Calculated properties

formula	symmetry	system	method	remark	result	measured
Al3RuY3Si2	P-62m, #189	-	Meep, on r2SCAN	-	polarization extinction ratio (PER) of the wire grid at 365 nm 37.9 dB; TM transmittance of the wire-grid polarizer at 365 nm 64 %	-
Al3ZnCa	I4mm, #107	-	phonons alone in r2SCAN, at 300 K	-	electron MFP at 300 K (r²SCAN, incl. SOC correction if any) 21.4 nm; resistivity due to phonon scattering at 300 K, calculated with the r2SCAN functional and any correction for spin-orbit interaction 10.60 μΩ cm	-
CsNa6Hg4	P4/mmm	-	r²SCAN	-	ΔHf -0.2 eV/atom	-
SnAlAgS4	I-4, #82	-	r2SCANh	-	volume 24 Å^3/atom	-
Al7GaN8	Cm, #8	-	HSE	-	calculated band gap including spin-orbit coupling 5.24 eV; mass density 3.66 g/cc; energy relative to the most stable decomposition products 3 meV atom⁻¹	-
MgSiAsP	I2_12_12_1, #24	-	strained cells' stresses (r2SCAN)	-	longitudinal modulus CL as entered in AMSET 120 GPa	-
Sr6SnO8	Fm-3m	-	Boltzmann equation in r2SCAN	-	Wigner coherence term as a fraction of the total lattice thermal conductivity at 300 K (r2SCAN, Boltzmann transport) 6.29 %; κL,max/κL,min at 300 K (r2SCAN, BTE) 1.00; minimum over directions of the lattice thermal conductivity κl at 300 K from r2SCAN Boltzmann transport 5.39 W m-1 K-1; r2SCAN BTE mode-averaged phonon linewidth normalized by frequency at 300 K 2.59 %; average lattice thermal conductivity at 300 K (r2SCAN) 5.4 W m-1 K-1	-
L12-ordered Au3Ag	-	-	r2SCAN+rVV10	-	K0 153 GPa	-
B2CS	I-42d, #122	-	at 0 K, r2SCAN+rVV10	-	maximum clamped Pockels coefficient r^S 0.22 pm/V; largest n³r at constant strain 4.7 pm/V; constant-strain n³r normalised by the permittivity along the field for the most favourable direction 0.573 pm/V	-
Te2Se	P63mc	-	r²SCAN	-	ΔHf 0.1 eV/atom	-
TiCrLaCaO6	Pc, #7	-	HSE	-	HSE06 maximum zone-center phonon frequency without the non-analytical term correction 788 cm^-1; Raman scattering efficiency of the strongest peak above 50 cm⁻¹ (HSE06) 127.1 10⁻⁹ per cm and steradian; total Raman scattering efficiency above 50 cm⁻¹ (HSE06, LO modes excluded) 474.9 10⁻⁹ per cm and steradian; area of the dominant Raman line normalised to that of the whole spectrum, from the HSE06 hybrid functional 27 %; ω of the strongest Raman mode in HSE06 788 cm^-1	-
MgHg3Te4	P-43m	(210) surface	r2SCAN+rVV10	-	γ_surf 0.3 J m-2	-
RbSbB2O6	Pmn2_1, #31	-	HSE	-	calculated lowest direct bandgap 5.30 eV; calculated band gap including spin-orbit coupling 4.83 eV; mass density 4.01 g/cc; energy relative to the most stable decomposition products 27 meV atom⁻¹	-
RuTiBiO6	P312, #149	-	HSE	-	calculated E_gap 1.5 eV	-
MnLaSbO	P4/nmm, #129	-	r²SCAN	-	ΔHf -2.0 eV/atom	-
Zn2CdTe3	Imm2, #44	-	HSE	-	calculated lowest direct bandgap 1.97 eV	-
Zn2Si2SbAs3	C2, #5	-	r²SCAN	-	lattice thermal conductivity κa at 300 K from r2SCAN BTE calculations 16.49 W m-1 K-1; lattice contribution to the thermal conductivity along b at 300 K (Boltzmann transport, r2SCAN meta-GGA) 15.78 W m-1 K-1; c-axis lattice thermal conductivity at 300 K from the Boltzmann transport equation with r2SCAN 17.44 W m-1 K-1; thermal-conductivity-weighted median phonon mean free path at 300 K from r2SCAN BTE calculations 224.7 nm; average lattice thermal conductivity κL at 300 K without isotope scattering (Boltzmann transport equation, r2SCAN) 17.11 W m-1 K-1; r2SCAN BTE 4ph share of heat-carrying phonon scattering at T = 300 K 9.5 %	-
Sn2Ni2Pr	I4/mmm, #139	-	r²SCAN	-	ΔHf -0.5 eV/atom	-
NbTa2O7F	Cmmm, #65	-	r²SCAN	-	r2SCAN electron-phonon coupling constant λ at a doping of 0.1 electrons per atom 0.37; logarithmic average phonon frequency ω_log at a doping of 0.1 electrons per atom in r2SCAN 32.0 meV; anisotropic Tc at a doping of 0.1 electrons per atom (r2SCAN) 2.4 K; r2SCAN superconducting Tc for n-type doping of 0.1 electrons/atom 0.9 K	-
ZnNi4Ti3	R-3m, #166	-	r²SCAN	the magnetic order is undecided	maximum atomic magnetic moment μ_max 0.14 Bohr magnetons; volume magnetization μ0M 0.00 T; modulus of the electron spin polarization P(EF) 0.00 %; ferromagnetic stabilization energy relative to the lowest competing magnetic order 0.0 meV per magnetic atom	-
Si2TeS2	Cc	-	r2SCAN+rVV10	-	r2SCAN-BTE phonon thermal conductivity at 300 K, maximised over all directions 1.22 W m-1 K-1	-
AlHg2CuTe4	Pmn2_1, #31	-	Boltzmann equation in r2SCAN	-	Wigner coherence term as a fraction of the total lattice thermal conductivity at 300 K (r2SCAN, Boltzmann transport) 7.21 %; κL,max/κL,min at 300 K (r2SCAN, BTE) 1.56; minimum over directions of the lattice thermal conductivity κl at 300 K from r2SCAN Boltzmann transport 0.90 W m-1 K-1; r2SCAN BTE mode-averaged phonon linewidth normalized by frequency at 300 K 4.26 %; average lattice thermal conductivity at 300 K (r2SCAN) 1.12 W m-1 K-1	-
ZnMgSi2P4	I-4, #82	-	r²SCAN	-	modulus of rigidity 47 GPa; elastic modulus (E) 119 GPa	-
Pd4Zr3Si4	Immm, #71	-	r²SCAN	-	net spin moment 0.0 Bohr magnetons per atom	-
PdTeBrCl	P-1, #2	-	rev-vdW-DF2	-	ΔHf -0.5 eV/atom	-
L12 Pd3Sn	Pm-3m	-	r²SCAN	-	ΔHf -0.5 eV/atom	-
Cd2SbBr	I-42d, #122	-	HSE	-	calculated E_gap 1.2 eV	-
pyrochlore Y2Ge2O7	-	-	an optimally tuned hybrid (PBE-based, with a spin-orbit correction)	-	calculated Eg^dir − Eg (optimally tuned hybrid) 0.10 eV	-
Pd2CaAs(211) surface	Pnma, #62	-	r²SCAN	-	γ_surf 0.9 J m-2	-
Pb2Au2Pd	C2/c, #15	-	Eliashberg theory (on r2SCAN's linear response, with PBEsol's spin-orbit correction)	-	electronic heat capacity coefficient calculated with r2SCAN, after any correction for spin-orbit interaction 8.23 mJ/(mol K²); anisotropic Migdal–Eliashberg critical temperature Tc (r²SCAN, SOC-corrected where applicable) 2.2 K; dimensionless e-ph coupling constant 0.83; Tc (isotropic Migdal–Eliashberg) 2.2 K; clean-limit λL (r2SCAN, SOC-corrected where applicable) 63 nm; clean-limit coherence length (r2SCAN, with any SOC correction) 201 nm	-
4H-Mn2SrBaO6	-	-	r2SCAN+U	-	volume 12 Å^3/atom	-
Zn4MgO5	P3m1, #156	-	an optimally tuned hybrid with spin-orbit coupling	-	calculated E_gap 4.1 eV	Zn0.8Mg0.2O (alloy, wurtzite, P63mc): optical gap = 3.75 eV (film, 300 K, nominal composition, Mg fraction 0.1725 by EDX, Tauc plot of absorption)